{"formula": "Pb2CaLi", "sg": "F-43m, cubic", "xc": "GGA-PBEsol", "volume [Å³ per atom]": 27.5}